Relaxed structures from a DFT study of a free-standing 0.97 nm diameter [10-10] nanowire of NbSi2 (P6222); 42 atoms per repeat

They can include metastable forms, forms that only their symmetry keeps from distorting, and reference structures, such as a clean host or a free molecule. Many lattices were held, and may come from another functional.

A wire (14 Nb and 28 Si atoms), relaxed in PBEsol:
42
Lattice="8.3246 0 0 0 19.2 0 0 -9.6 16.6277" pbc="T F F"
Si 2.649 2.557 4.952
Si 1.385 4.754 5.03
Si 6.94 4.846 5.03
Si 5.675 7.043 4.952
Si 5.721 2.701 5.052
Nb 4.162 4.8 5.076
Si 2.604 6.899 5.052
Nb 0.04 2.485 5.16
Nb 8.285 7.115 5.16
Si 0.708 1.25 7.245
Si 3.565 1.384 7.17
Si 4.783 3.575 7.203
Si 7.658 3.664 7.227
Si 0.666 5.936 7.227
Si 3.542 6.025 7.203
Si 4.76 8.216 7.17
Si 7.616 8.35 7.245
Nb 6.243 1.382 7.253
Nb 2.087 3.612 7.295
Nb 6.237 5.988 7.295
Nb 2.081 8.218 7.253
Nb 6.237 3.612 9.333
Nb 2.088 5.988 9.333
Si 7.616 1.25 9.383
Nb 2.081 1.382 9.375
Si 3.542 3.575 9.425
Si 0.666 3.664 9.401
Si 7.658 5.936 9.401
Si 4.783 6.025 9.424
Nb 6.243 8.218 9.375
Si 0.708 8.35 9.382
Si 4.76 1.384 9.458
Si 3.565 8.216 9.458
Nb 8.285 2.485 11.468
Nb 0.04 7.115 11.468
Si 2.604 2.701 11.576
Si 1.385 4.846 11.598
Nb 4.162 4.8 11.552
Si 6.94 4.754 11.598
Si 5.721 6.899 11.576
Si 5.675 2.558 11.675
Si 2.649 7.043 11.675

A wire (14 Nb and 28 Si atoms), relaxed in r2SCAN:
42
Lattice="8.3246 0 0 0 19.2 0 0 -9.6 16.6277" pbc="T F F"
Si 2.608 2.621 4.868
Si 5.716 6.979 4.869
Si 5.738 2.706 5.04
Si 1.375 4.766 5.023
Si 6.949 4.835 5.023
Si 2.586 6.894 5.04
Nb 4.162 4.8 5.068
Nb 0.034 2.465 5.163
Nb 8.29 7.135 5.162
Si 3.571 1.361 7.184
Nb 6.237 1.356 7.245
Si 4.777 3.553 7.199
Si 7.655 3.661 7.231
Si 0.669 5.939 7.231
Si 3.548 6.047 7.199
Nb 2.087 8.243 7.245
Si 4.753 8.239 7.184
Si 0.699 1.214 7.257
Nb 2.088 3.596 7.282
Nb 6.237 6.004 7.282
Si 7.626 8.386 7.257
Nb 6.237 3.596 9.346
Nb 2.088 6.004 9.345
Si 7.626 1.214 9.371
Nb 2.087 1.356 9.383
Si 4.753 1.361 9.444
Si 3.548 3.553 9.428
Si 0.669 3.661 9.396
Si 7.655 5.939 9.396
Si 4.777 6.047 9.428
Si 3.571 8.239 9.444
Nb 6.237 8.244 9.383
Si 0.698 8.386 9.371
Nb 8.29 2.465 11.465
Nb 0.034 7.135 11.466
Si 2.586 2.706 11.588
Si 1.375 4.835 11.605
Nb 4.162 4.8 11.56
Si 6.949 4.765 11.605
Si 5.738 6.894 11.588
Si 5.716 2.62 11.759
Si 2.608 6.979 11.759
